| Formula | Space group | System | Theory | Remark | Result |
|---|---|---|---|---|---|
| TiSi2-type TiGe$_2$ | - | [001] axis strained by -1.5%, remaining dimensions unchanged | SCAN | - | N(E) within ~0.2 eV of E$_F$ 0.323 states/eV per atom; elastic strain energy 4.115 meV atom⁻¹; σ (uniaxial, tension positive) -5.119 GPa |
| NiAsSe | #31 | - | LDA | - | N(E) within ~0.2 eV of E$_F$ 0.519 states/eV per atom |
| Zr$_2$InZn | #123 | - | r2SCAN | - | N(E) within ~0.2 eV of E$_F$ 0.862 states/eV per atom; average Fermi velocity 2.799 10⁵ m/s; direction-averaged ω$_p$ 3.695 eV; basal-plane Drude plasma energy ħω_p 4.149 eV; c-axis Drude plasma frequency 2.554 eV; product of resistivity and electron mean free path, averaged over directions 14.27 10⁻¹⁶ Ω m² |
| delafossite PdCoO2 | R-3m | -1.6% biaxial strain in the (10-10) plane | PBEsol | - | N(E) within ~0.2 eV of E$_F$ 0.143 states/eV per atom; elastic strain energy 7.980 meV atom⁻¹; average in-plane stress (σ$_{xx}$ + σ$_{yy}$)/2 (tensile > 0) -8.111 GPa |
| NbWGe$_2$Si$_2$ | #65 | - | HSE06 | - | N(E) within ~0.2 eV of E$_F$ 0.213 states/eV per atom |
| NbMoB$_2$ | #38 | - | LDA | - | N(E) within ~0.2 eV of E$_F$ 0.395 states/eV per atom; average Fermi velocity 5.422 10⁵ m/s |
| TaVCSe$_2$ | #156 | - | HISS | - | N(E) within ~0.2 eV of E$_F$ 0.209 states/eV per atom |
| AgCu$_2$Al | #123 | - | vdW-DF3-opt1 | - | N(E) within ~0.2 eV of E$_F$ 0.281 states/eV per atom; average Fermi velocity 10.73 10⁵ m/s |
| NbNi2 | Cmcm | - | rMGGAC | doubtful: the run may have ended in a false, metastable or unconverged electronic or spin state | N(E) within ~0.2 eV of E$_F$ 0.598 states/eV per atom |
| MoGe | #198 | - | vdW-DF-cx | - | N(E) within ~0.2 eV of E$_F$ 0.753 states/eV per atom |
| PtAl3 | P21/m | - | LDA | - | N(E) within ~0.2 eV of E$_F$ 0.302 states/eV per atom |
| NiAu$_2$CuSn$_2$ | #71 | uniaxially strained by +2.25% along [001] | AM05 | - | N(E) within ~0.2 eV of E$_F$ 0.431 states/eV per atom |
| A15 V$_3$Pt | - | uniaxially strained by -1.5% along [110] | HSE06 | - | N(E) within ~0.2 eV of E$_F$ 0.926 states/eV per atom; elastic strain energy 2.728 meV atom⁻¹; σ (uniaxial, tension positive) -4.465 GPa |
| ordered W$_{0.5}$Mo$_{0.5}$Al | #6 | - | r2SCAN | - | N(E) within ~0.2 eV of E$_F$ 0.470 states/eV per atom; direction-averaged ω$_p$ 5.214 eV; product of resistivity and electron mean free path, averaged over directions 10.92 10⁻¹⁶ Ω m² |
| PtTiCuAl | #131 | - | r2SCAN | - | N(E) within ~0.2 eV of E$_F$ 0.424 states/eV per atom; spin polarisation of the electronic states near the Fermi level 20.98 %; largest single-site spin moment (m$_{max}$) 0.678 μ_B |
| CoSn$_2$ | #225 | biaxially strained by +1% in the (001) plane | r2SCAN+rVV10+SOC | - | N(E) within ~0.2 eV of E$_F$ 0.548 states/eV per atom; average Fermi velocity 5.809 10⁵ m/s; elastic strain energy 2.311 meV atom⁻¹; average in-plane stress (σ$_{xx}$ + σ$_{yy}$)/2 (tensile > 0) 1.948 GPa |
| AuBeAs | #186 | - | BEEF-vdW | - | N(E) within ~0.2 eV of E$_F$ 0.086 states/eV per atom; single-crystal elastic constant C11 100.5 GPa; single-crystal elastic constant C12 146.2 GPa; single-crystal elastic constant C13 38.79 GPa; single-crystal elastic constant C33 97.02 GPa; single-crystal elastic constant C44 21.85 GPa |
| Y2RhAgAl4 | Amm2, no. 38 | - | HISS+SOC | - | N(E) within ~0.2 eV of E$_F$ 0.333 states/eV per atom |
| ordered SrGa$_{0.5}$Al$_{0.5}$ | #160 | - | optB86b-vdW+U | - | N(E) within ~0.2 eV of E$_F$ 0.555 states/eV per atom |
| Ti$_3$Te$_4$ | #166 | - | LDA+SOC | - | N(E) within ~0.2 eV of E$_F$ 1.436 states/eV per atom; largest single-site spin moment (m$_{max}$) 0.695 μ_B; magnitude of the largest atomic orbital magnetic moment 0.020 μ_B |
| Ir$_2$CdGa | #123 | - | PBEsol | - | N(E) within ~0.2 eV of E$_F$ 0.318 states/eV per atom; average Fermi velocity 7.472 10⁵ m/s; Voigt–Reuss–Hill shear modulus 74.45 GPa; E$_{VRH}$ 199.7 GPa; single-crystal elastic constant C11 307.7 GPa; single-crystal elastic constant C12 149.3 GPa |
| ZrVSn | #129 | - | optB86b-vdW | - | N(E) within ~0.2 eV of E$_F$ 0.550 states/eV per atom |
| Mn$_2$Ge$_3$S$_2$Se$_3$ | #160 | pressurized to 0.5 GPa | PBEsol | - | N(E) within ~0.2 eV of E$_F$ 0.241 states/eV per atom; spin polarisation of the electronic states near the Fermi level 29.29 %; largest single-site spin moment (m$_{max}$) 4.263 μ_B |
| YSnN$_2$ | #166 | - | HSE06 | - | N(E) within ~0.2 eV of E$_F$ 0.701 states/eV per atom; average Fermi velocity 2.926 10⁵ m/s; Voigt–Reuss–Hill shear modulus 68.62 GPa; E$_{VRH}$ 177.6 GPa; single-crystal elastic constant C11 241.4 GPa; single-crystal elastic constant C12 72.34 GPa |